{"compound": "gaseous WF5(SMe)⁺", "system": "doublet, cation of: pentafluoro(methanethiolato)tungsten", "method": "ωB97X-D3(BJ)", "Hirshfeld partial charge on tungsten [e]": 1.03, "lowest Hirshfeld partial charge on any F atom [e]": -0.11, "max. Hirshfeld charge on one F atom [e]": -0.07, "Hirshfeld charge on the methanethiolato ligand [e]": 0.48, "Hirshfeld spin population on the W atom": 0.02, "lowest Hirshfeld spin population on a single F atom": -0.01}
{"compound": "gaseous WMe5⁺", "system": "singlet, cation of: pentamethyltungsten", "method": "ωB97X-D3(BJ)", "Hirshfeld partial charge on tungsten [e]": 0.78, "least positive Hirshfeld group charge among the methyl ligands [e]": 0.04, "q_max (Hirshfeld, single CH3 ligand) [e]": 0.05}
{"compound": "gaseous WCl5⁻", "system": "triplet, anion of: tungsten pentachloride", "method": "ωB97X-D3(BJ)", "Hirshfeld partial charge on tungsten [e]": 0.34, "lowest Hirshfeld partial charge on any Cl atom [e]": -0.36, "max. Hirshfeld charge on one Cl atom [e]": -0.21, "Hirshfeld spin population on the W atom": 1.57, "lowest Hirshfeld spin population on a single Cl atom": 0.06, "highest Hirshfeld-partitioned spin population at a single Cl center": 0.12}
{"compound": "gaseous WFCl4⁺", "system": "singlet, cation of: tetrachlorofluorotungsten", "method": "ωB97X-D3(BJ)", "Hirshfeld partial charge on tungsten [e]": 0.75, "Hirshfeld partial charge on fluorine [e]": -0.12, "lowest Hirshfeld partial charge on any Cl atom [e]": 0.05, "max. Hirshfeld charge on one Cl atom [e]": 0.11}
{"compound": "gaseous WSF3⁺", "system": "singlet, cation of: trifluorosulfidotungsten", "method": "ωB97X-D3(BJ)", "Hirshfeld partial charge on tungsten [e]": 1.06, "Hirshfeld partial charge on sulfur [e]": 0.17, "Hirshfeld charge on each F atom [e]": -0.08}
{"compound": "gaseous WO2H⁻", "system": "singlet, anion of: hydridodioxotungsten", "method": "ωB97X-D3(BJ)", "remark": "a ground state's spin is unsure", "Hirshfeld partial charge on tungsten [e]": 0.17, "Hirshfeld charge on each O atom [e]": -0.49, "Hirshfeld partial charge on hydrogen [e]": -0.19}
{"compound": "gaseous WH2F⁻", "system": "quintet, anion of: fluorodihydridotungsten", "method": "ωB97X-D3(BJ)", "Hirshfeld partial charge on tungsten [e]": -0.16, "Hirshfeld charge on each H atom [e]": -0.23, "Hirshfeld partial charge on fluorine [e]": -0.38, "Hirshfeld spin population on the W atom": 3.76, "Hirshfeld spin density on each hydrogen atom": 0.08, "Hirshfeld spin population on the F atom": 0.08}
{"compound": "gaseous WF5(NH2)⁻", "system": "doublet, anion of: amidopentafluorotungsten", "method": "ωB97X-D3(BJ)", "Hirshfeld partial charge on tungsten [e]": 0.64, "lowest Hirshfeld partial charge on any F atom [e]": -0.34, "max. Hirshfeld charge on one F atom [e]": -0.26, "Hirshfeld partial charge on the amido ligand [e]": -0.17, "Hirshfeld spin population on the W atom": 0.79, "lowest Hirshfeld spin population on a single F atom": 0.00}
{"compound": "gaseous WO2(OH)(OtBu)", "system": "name: (tert-butoxo)(hydroxo)dioxotungsten", "method": "ωB97X-D3(BJ)", "Hirshfeld partial charge on tungsten [e]": 0.88, "net Hirshfeld charge on each monatomic O ligand of the central W [e]": -0.36, "hydroxo ligand Hirshfeld charge q(OH) [e]": -0.12, "Hirshfeld charge on the tert-butoxide ligand [e]": -0.04}
{"compound": "gaseous WH2Cl2⁻", "system": "quartet, anion of: dichlorodihydridotungsten", "method": "ωB97X-D3(BJ)", "Hirshfeld partial charge on tungsten [e]": 0.10, "Hirshfeld charge on each H atom [e]": -0.16, "Hirshfeld charge on each Cl atom [e]": -0.39, "Hirshfeld spin population on the W atom": 2.61, "Hirshfeld spin density on each hydrogen atom": 0.04, "Hirshfeld spin density on each chlorine atom": 0.15}
{"compound": "gaseous WCl(NH2)", "system": "name: amidochlorotungsten", "method": "ωB97X-D3(BJ)", "remark": "a ground state's spin is unsure", "Hirshfeld partial charge on tungsten [e]": 0.34, "Hirshfeld partial charge on chlorine [e]": -0.25, "Hirshfeld partial charge on the amido ligand [e]": -0.10, "Hirshfeld spin population on the W atom": 3.78, "Hirshfeld spin population on the Cl atom": 0.13, "Hirshfeld ρ_spin(NH2)": 0.10}
{"compound": "gaseous W(NH2)3", "system": "name: triamidotungsten", "method": "ωB97X-D3(BJ)", "Hirshfeld partial charge on tungsten [e]": 0.47, "Hirshfeld partial charge of each amido group [e]": -0.16, "Hirshfeld spin population on the W atom": 2.72, "Hirshfeld spin population on each NH2 ligand": 0.09}
{"compound": "gaseous WO2F2⁻", "system": "doublet, anion of: difluorodioxotungsten", "method": "ωB97X-D3(BJ)", "Hirshfeld partial charge on tungsten [e]": 0.58, "Hirshfeld charge on each O atom [e]": -0.47, "Hirshfeld charge on each F atom [e]": -0.33, "Hirshfeld spin population on the W atom": 0.85, "Hirshfeld spin density on each oxygen atom": 0.01, "Hirshfeld spin density on each fluorine atom": 0.07}
{"compound": "gaseous WCl5(NCO)⁺", "system": "doublet, cation of: pentachloro(isocyanato)tungsten", "method": "ωB97X-D3(BJ)", "Hirshfeld partial charge on tungsten [e]": 0.65, "lowest Hirshfeld partial charge on any Cl atom [e]": 0.00, "max. Hirshfeld charge on one Cl atom [e]": 0.08, "Hirshfeld charge on the isocyanato ligand [e]": 0.05, "Hirshfeld spin population on the W atom": 0.01, "lowest Hirshfeld spin population on a single Cl atom": 0.00}
{"compound": "gaseous W(CO)3(N2)⁻", "system": "doublet, anion of: tricarbonyl(dinitrogen)tungsten", "method": "ωB97X-D3(BJ)", "Hirshfeld partial charge on tungsten [e]": 0.11, "lowest Hirshfeld charge on any carbonyl ligand [e]": -0.28, "most positive carbonyl ligand charge (Hirshfeld) [e]": -0.27, "Hirshfeld charge on the dinitrogen ligand [e]": -0.29, "Hirshfeld spin population on the W atom": 0.29, "lowest Hirshfeld ligand spin population ρs(CO)": 0.00}